At the GFN1-xTB (tight binding) level, PbSi$_{3}$C$_{2}$Ge$_{2}$ (Cmm2) (uniaxially strained by -3% along [001]) shows a mean atomic volume of 17.1 Å3/atom.